{"formula": "orthorhombic Tl₄Bi₂S₅", "sg": "No. 62", "xc": "r²SCAN+rVV10 shifted to the HSE06 gap", "refractive index in the long-wavelength limit": 3.45, "optical permittivity ε_opt": 11.9, "n at 589 nm": 4.52, "long-wavelength refractive-index anisotropy": 0.060, "optical anisotropy Δn (589 nm)": 0.214, "threshold energy for direct absorption of 1 per micrometer [eV]": 1.72}
{"formula": "orthorhombic Mg₃InBi", "sg": "No. 63", "xc": "r²SCAN+rVV10", "In 5s partial density of states at the Fermi level per eV per In atom": 0.078, "In 5p partial density of states at the Fermi level per eV per In atom": 0.47, "Bi 6s partial density of states at the Fermi level per eV per Bi atom": 0.022, "Bi 6p partial density of states at the Fermi level per eV per Bi atom": 0.34}
{"formula": "ScHf5C6", "sg": "C2/m", "xc": "DFT (r2SCAN)", "average Bader volume of Sc [Å3]": 9.0, "average Bader volume of Hf [Å3]": 11.2, "average Bader volume of C [Å3]": 14.2}
{"formula": "monoclinic K₃PaV₂O₈", "sg": "No. 12", "xc": "DFT (r2SCAN)", "electron effective mass m_n* (density of states) [m₀]": 4.1, "effective density of states for electrons at T = 300 K [cm^-3]": 2.1e+20, "E(next same-spin CB) − E(lowest CB) [eV]": 0.02, "hole effective mass [m₀]": 12, "effective hole mass for density of states calculations [m₀]": 9.7, "300 K effective density of valence-band states N_V [cm^-3]": 7.6e+20}